Crystal	Symmetry	Case	Functional	ΔE vs. competing-phase mixture (PBEsol) [meV per atom]
TiNi6Zn	No. 123	compare: mixture	PBEsol against the same mixture relaxed again	-1